Simulation summary

At the PBE+D3(BJ) level, GaInSe2 in P-3m1 shows an effective mass of electrons of 0.08 mₑ.